DFT results

tetragonal Ti3Rh2 (No. 139) was studied in r²SCAN, where its first-step H2 uptake by mass equals 0.58 %.